DFT results

- the gas-phase abstraction Ru(PhEt)(chd) + F → Ru(cyclo[C(CH2CH2)CHCHCHCHCH])(chd) + HF, PhEt: ethylbenzene, chd: 1,3-cyclohexadiene: ωB97X-D3(BJ) entropy of the doublet transition state relative to the separated reactants at 298 K and 1 bar -137.2 J/(mol K), ΔZPE‡ (doublet, relative to separated reactants) -10.6 kJ/mol
- AlSb (space group F-43m), recoiling Al atom, bonded to 4 Sb, 144-atom cell at 0 K, kicked along [-1 0.15 0.55], 46° from pointing at a bonded neighbour, on a line that passes 1.2 Å from the Sb atom 5.0 Å ahead, one trajectory after a recoil of 20.6 eV: PBEsol on r²SCAN geometries (remark: not checked against measurements) trajectory maximum of E_pot − E_pot(perfect crystal) 15.15 eV
- bare Ta(110), F atom (in F3Si; bonded to Si, and to Ta of the surface; one of 2 alike) of reacted SiF4 (split into F3Si (on Ta) and F (on Ta)), coverage 0.81 per nm²: PBEsol ΔSCF on r²SCAN+rVV10 geometries (remark: its lab check passed, but had no case like this; other products may be lower) F 1s binding energy (referenced to the Fermi level, calibrated to one measured line) 685.87 eV
- lone N ad-atom on Rh(111): PBEsol (remark: not checked against measurements) adsorption energy referenced to the isolated gas-phase atom (negative if bound) -6.089 eV
- entrance-channel complex of the gas-phase RhH(CO)4 + F → Rh(CO)4 + HF abstraction, calculated as a doublet: ωB97X-D3(BJ) Rh-H bond length (bond that breaks during the reaction) 1.56 Å, Mayer bond order for the rhodium–hydrogen bond that undergoes cleavage in the reaction 0.88, fluorine–hydrogen distance for the bond that the reaction forms 2.54 Å, Mayer bond order for the fluorine–hydrogen bond established in the course of the reaction 0.00
- interfacial Fe in the Mo(110)/SiO2(0001) coincidence interface (crystalline SiO2, α-quartz structure, O-terminated), 1 solute per 1.19 nm², 17:6 surface unit cell match, twist angle 4.7°, SiO2 strain -0.9% and -4.3%: PBEsol (remark: the same calculation in r2SCAN missed its lab check; an idealized interface, with no sites tried inside the SiO2; the partner has distorted; the conductor would break within itself first; the fracture surfaces are metastable; the bare oxygen-rich face may have a lower form) solute-induced change in the work of separation per solute atom in the Rice-Wang model, solute on the Mo side after fracture (negative = embrittling) 0.11 eV
- cubic Au (space group Fm-3m), C–vacancy complex, exposed to CH4 and H2 at 1 bar each, equilibrium vacancy population, compound formation suppressed: r²SCAN+rVV10 on rescaled r²SCAN geometries (remark: not checked against measurements) base-10 logarithm of the solid solubility of carbon at 100 °C in atoms per matrix atom -68.4, base-10 logarithm of the solid solubility of carbon at 400 °C in atoms per matrix atom -35.1, base-10 logarithm of the solid solubility of carbon at 800 °C in atoms per matrix atom -19.4
- the aqueous cleavage of the Si-N bond of Si(SiH3)2(NH2)-NHSiH3 (a cluster model of silicon-rich nitride) by OH⁻, 3 further explicit waters, etchant at 1 mol/L, associative path: ωB97M-V/SMD//B3LYP-D4 (remark: this method missed its lab check) Gibbs free energy of the reactant complex relative to the separated reactants at 25 °C 27.4 kJ/mol, free energy of the Si–O bond-forming transition state TS1 relative to the isolated reactants at 25 °C 42.9 kJ/mol, Gibbs free energy at 25 °C of adduct intermediate Int1 referenced to the infinitely separated reactants 14.8 kJ/mol, free energy of the hydrogen-transfer transition state TS2 with respect to the isolated reactants at 25 °C 37.0 kJ/mol, Gibbs energy ΔG of the 2nd intermediate (addition complex) relative to the infinitely separated reactants at 25 °C 12.8 kJ/mol, free-energy change at 25 °C on going from the isolated reactants to the third transition state (formation of the Si-O bond) 54.0 kJ/mol
- amorphous phase of TiO2, reaction Ti-O + CH3OH → Ti-OCH3 + H-O of one molecule with one Ti-O bond, lowest value found among bonds of this type: r²SCAN+rVV10 (remark: this method missed its lab check on reaction energies; a learned potential made the glass; the search is unsure in glasses with a metal; the attacked bond doesn't fully break; includes a lasting rearrangement of the glass) energy of reaction from the separated gas molecule and glass, negative when energetically favored -0.25 eV
- lone O ad-atom on Hf(0001): PBEsol shortest adatom–Hf bond length at the saddle point of the hop with the lowest activation energy 1.98 Å, adatom height at the transition state of the easiest hop, relative to the clean surface's outermost atom 1.25 Å, size of the adatom's Hirshfeld spin moment at the activated state of the easiest hop 0.00 Bohr magnetons
- c-Si, Pt_{Si}–Li_{i} pair, most favourable atomic arrangement for each defect charge: DD-r²SCAN (remark: the spin is unsure) acceptor level (0/-1) above Ev 0.87 eV, pressure coefficient of the (0/-1) transition level relative to the valence band maximum 3 meV/GPa, pressure coefficient of the (0/-1) transition level relative to the conduction band, as depth below the CBM -20 meV/GPa
- a-InGaZnO (In:Ga:Zn = 5:1:6) with one O atom replaced by Cl, O site, originally CN = 3 with r(O–Zn) = 1.90, 1.93 Å and r(O–In) = 2.09 Å: HSE06 (relaxed in HSE06) (remark: a learned potential made the glass; not checked against measurements; one site in one model; a lower form exists; includes a lasting rearrangement of the glass) Fermi level, counted upwards from the conduction band minimum, at which the ion takes two electrons and parts into a neutral O vacancy and a distant ion (charge +1) 0.90 eV
- CoSi (space group P213), free-standing 1.75 nm thick (100) film, 32 atomic layers, both faces Co/Si-terminated and cut 0.87 Å above the next Co/Si layer, with 5.2 O atoms/nm² adsorbed in an ordered layer on the top face, 300 K, current along the less conductive in-plane <100> axis: r2SCAN (remark: not checked against measurements; magnetic here, unlike the bulk, perhaps spuriously) width-normalized ballistic conductance 2.85 G₀/nm, Sharvin conductance per unit area 0.126 ×10¹⁵ S/m², ballistic conductance per unit area relative to bulk 1.92, conductivity ratio σ/σ_bulk assuming equal, constant relaxation times 1.68, ratio of majority-spin to total ballistic conductance 45 %
- 2H-AlN, Tc_{Al} defect, N↑ − N↓ equivalent to 4 μB at q = 0 and 5 μB at q = -1, higher-lying local minimum at q = 0: HISS + one-dimensional multiphonon theory with HSE06 coupling (remark: such values missed their lab check badly, and real capture can be far faster) σn(T = 300 K) for direct multiphonon capture of an electron at a defect of charge 0 7.5e-22 cm²
- the reaction Ir(MeCp)(cod)* → Ir(cyclo[CCH2CH2CHCHCH2CH2CH])(MeCp)* + H* on Ir(100), cod: 1,5-cyclooctadiene: r²SCAN+rVV10//rev-vdW-DF2 (remark: this method puts whole depositions too far uphill; an adsorbate's ring lies on the surface, and has nearly left its metal) ΔE_rxn (species adsorbed separately) -3.86 eV
- attack of F⁻(aq) that cleaves the Sn–O linkage in SnF3–OSi(OH)3 (a molecular model of tin silicate), 3 additional explicit H₂O, etchant at 1 mol L⁻¹, path starting with binding of the new group at the metal center: ωB97M-V/C-PCM//B3LYP-D4 (remark: this method missed its lab check; includes the metal's uptake of water; the metal may hold too few waters; forms with a further bridge, which can be much lower, were left out) Gibbs free energy of the reactant complex relative to the separated reactants at 25 °C -164.5 kJ/mol, Gibbs activation energy ΔG‡ of TS1 measured from the separate reactants (2 H transfers with formation of the Sn-F bond, 25 °C) -108.0 kJ/mol, free energy of intermediate 1 (bond not yet cleaved, new ligand other than water bound to the metal) at 25 °C with respect to the separated reactants -187.9 kJ/mol, free energy of the hydrogen-transfer transition state TS2 with respect to the isolated reactants at 25 °C -152.8 kJ/mol, ΔG(separated reactants → Int2) at 25 °C, with the bond still intact and a new ligand other than water on the metal -166.5 kJ/mol, G_rel of the product complex (25 °C, reference: infinitely separated reactants) -172.9 kJ/mol